First-principles data

monoclinic Li₂SiSe₃ (space group Cc) / GGA-PBEsol / min. optical phonon freq. at Γ (imag. as negative): 53.15 cm^-1 / orientationally averaged electronic relative permittivity εr,∞: 5.309 / isotropically averaged refractive index n(λ → ∞): 2.304
VNIBr3 (space group P-1), on the lattice of VNICl3 / PET-MAD-S 1.6+D3(BJ) (machine-learned potential) / min. optical phonon freq. at Γ (imag. as negative): 45.53 cm^-1
monoclinic BiSbAlS₄I (space group Cm) / r2SCAN+D3(BJ) / min. optical phonon freq. at Γ (imag. as negative): 44.99 cm^-1
trigonal Ga₄Te₃Se (space group P3m1), shear strain of +1.5% between the [0001] and [112̄0] directions / MACE-MPA-0+D3(BJ) (machine-learned potential) / min. optical phonon freq. at Γ (imag. as negative): 21.66 cm^-1
tetragonal CaZnAsF (space group P4/nmm) / GGA-PBEsol / min. optical phonon freq. at Γ (imag. as negative): 81.12 cm^-1
monoclinic VCr₂ (space group C2/m) / SevenNet-0 (machine-learned potential) (remark: doubtful: it relaxed to a cell whose proportions differ from the given one's by over 8%) / min. optical phonon freq. at Γ (imag. as negative): 168.9 cm^-1
monoclinic CaAg₂P (space group Cm) / GGA-PBEsol / min. optical phonon freq. at Γ (imag. as negative): 45.16 cm^-1
Sr2PdGa3 (space group Pmm2) / PET-OMAD-S (machine-learned potential) / min. optical phonon freq. at Γ (imag. as negative): 69.81 cm^-1
SrHg3Ga (space group I4mm), on the lattice of SrZn3Ga / MACE-MPA-0 (machine-learned potential) / min. optical phonon freq. at Γ (imag. as negative): 36.50 cm^-1
ScRh3B2 (space group P6/mmm) / PET-OMAD-S (machine-learned potential) / min. optical phonon freq. at Γ (imag. as negative): 38.19 cm^-1
hexagonal TaRhCo (space group P6₃/mmc), +1.5% (0001) biaxial strain / MACE-MPA-0 (machine-learned potential) / min. optical phonon freq. at Γ (imag. as negative): 72.38 cm^-1
cubic ZrAuGa (space group F4̄3m) / WC / min. optical phonon freq. at Γ (imag. as negative): 166.0 cm^-1
rhombohedral Sr₂Au₃Ge (space group R3̄m), -1.5% (0001) biaxial strain / GGA-PBEsol / min. optical phonon freq. at Γ (imag. as negative): 42.12 cm^-1
tetragonal InGaAsSb (space group P4̄m2) / PET-OMat-S (machine-learned potential) / min. optical phonon freq. at Γ (imag. as negative): 41.61 cm^-1
SnGe7Pb4 (space group P3m1) / PET-MAD-S 1.6 (machine-learned potential) / min. optical phonon freq. at Γ (imag. as negative): 20.74 cm^-1
tetragonal HfMn₃P₂ (space group I4mm) / MACE-MPA-0 (machine-learned potential) / min. optical phonon freq. at Γ (imag. as negative): 98.73 cm^-1
tetragonal Cd₂SiO₄ (cadmium orthosilicate) (space group I4/mmm), lattice fixed to that of Sr₂SiO₄ / MACE-MPA-0 (machine-learned potential) / min. optical phonon freq. at Γ (imag. as negative): -67.07 cm^-1
Hf2Ir (space group P4/mmm) / MACE-MPA-0 (machine-learned potential) / min. optical phonon freq. at Γ (imag. as negative): 56.38 cm^-1
tetragonal HfZr₂TiO₈ (space group I4̄2m), -1% (001) biaxial strain / r2SCAN meta-GGA / min. optical phonon freq. at Γ (imag. as negative): 108.5 cm^-1
tetragonal Ba₃Cr₂S₆ (space group I4/mmm) / r2SCAN meta-GGA / min. optical phonon freq. at Γ (imag. as negative): 46.32 cm^-1
monoclinic CoAgTe₄ (space group P2/m) / HSE06 hybrid DFT / min. optical phonon freq. at Γ (imag. as negative): 60.09 cm^-1
NiAs-type PtSn, -0.75% (0001) biaxial strain / PET-OMat-S (machine-learned potential) / min. optical phonon freq. at Γ (imag. as negative): 79.88 cm^-1
tetragonal TaVTi₄Ga₂ (space group I4/mmm), lattice fixed to that of TaVMn₄Ga₂ / r2SCAN meta-GGA / min. optical phonon freq. at Γ (imag. as negative): -39.44 cm^-1
tetragonal NaLiAg₂HfS₄ (space group P4̄2m), +2% (001) biaxial strain, out-of-plane dimension fixed / r2SCAN meta-GGA / min. optical phonon freq. at Γ (imag. as negative): 39.50 cm^-1 / orientationally averaged electronic relative permittivity εr,∞: 3.986 / isotropically averaged refractive index n(λ → ∞): 1.996 / birefringence Δn (ne − no): -0.182